Calculated properties

We ran r²SCAN+rVV10 on InN and found that its magnetization M is 0.00 μ_B/atom. When orthorhombic CsLuZnTe3 (space group Cmcm, No. 63) is calculated with r²SCAN+rVV10, the magnetization M is 0.00 μ_B/atom. We ran PBE on hexagonal Na2Zn2AlAs3 (space group P63mc, No. 186) and found that its calculated minimum vertical gap between the valence and conduction bands is 0.43 eV. When Cs2SbAs2 (space group C2/m) is calculated with r²SCAN+rVV10, the volume is 40.9 Å^3/atom. We ran r²SCAN+rVV10 on orthorhombic RbNaTiTe3 (space group Cmcm, No. 63) and found that its magnetization M is 0.00 μ_B/atom. When alpha-AgGaO2 (space group R-3m) is calculated with DD-r²SCANH with spin-orbit coupling, the DD-r²SCANH E_g(min. direct) − E_g(fundamental) is 1.38 eV. We ran r2SCAN on trigonal Lu2NH2 (space group P-3m1, No. 164) and found that its calculated energy gap is 0.00 eV. When cubic V3PtO (space group Pm-3m, No. 221) is calculated with r2SCAN, the mass per unit volume is 9.59 g cm⁻³, the signed distance to the hull of all other phases (positive above) is 58 meV atom⁻¹, the E_coh is 5.69 eV atom⁻¹ and the DOS at the Fermi level is 0.54 per eV per atom. When CsGeI3 (space group Pmn21) is calculated with HSE06 with spin-orbit coupling, the HSE06 band gap including spin-orbit coupling is 1.00 eV, the VBM spin splitting (HSE06) is 0.000 meV, the Rashba parameter at the valence band maximum (HSE06) is 0.06 eV Å, the HSE06 share of the spin texture along one axis near the VBM is 66 %, the overall uniaxial spin fraction at the valence band maximum in HSE06 is 65 % and the CB-edge spin splitting Δ_c from HSE06 is 90 meV. In experiments on CsGeI3 (phase not stated), the band gap is 1.6 eV (approximate value). We ran r2SCAN on AgZnNb3O9 (space group Cc) and found that its formation energy is -2.40 eV atom⁻¹. We ran r²SCAN+rVV10, for the best-conducting or the mean polarisation on trigonal K3Au2C6 (space group P-3m1, No. 164) and found that its lowest plasmon energy for the most conductive or the average polarisation is 1.57 eV. We ran r²SCAN, harmonic on perovskite HoVO3 (element: O) and found that its lowest zone-center optical phonon frequency from r2SCAN (imaginary modes shown as negative) is 90 cm^-1, its ω_max(Γ) (r2SCAN, no LO-TO splitting) is 629 cm^-1, its softest cell-doubling zone-boundary phonon in r2SCAN (imaginary frequencies given as negative) is 68 cm^-1, its frequency of the most unstable phonon mode from r2SCAN (negative, or 0 if all modes are stable) is 0 cm^-1, its maximum phonon frequency (r2SCAN) is 631 cm^-1 and its r²SCAN mean phonon frequency is 348 cm^-1. When Mg3Rh5Si2 (space group P4/mbm) is calculated with a learned potential, Reuss's bound at 300 K, on a structure that the potential relaxed and DFT didn't, the MLIP-predicted bulk modulus (Reuss average) at 300 K is 138.4 GPa. When AgO (space group P2/m) is calculated with r2SCAN, the mass per unit volume is 7.43 g cm⁻³, the signed distance to the hull of all other phases (positive above) is 19 meV atom⁻¹, the E_coh is 2.99 eV atom⁻¹ and the DOS at the Fermi level is 0.39 per eV per atom. Experimentally, AgO (P21/c) has a density of 7.4 g/cm³ (pycnometer). We ran rev-vdW-DF2 on trigonal Pb2GeBr6 (space group P-31m, No. 162) and found that its mass per unit volume is 5.31 g cm⁻³ and its signed distance to the hull of all other phases (positive above) is 23 meV atom⁻¹. We ran r2SCAN on rhombohedral CsTl(IO3)2 (space group R3m, No. 160) and found that its mass per unit volume is 5.81 g cm⁻³, its signed distance to the hull of all other phases (positive above) is 4 meV atom⁻¹ and its E_coh is 3.02 eV atom⁻¹.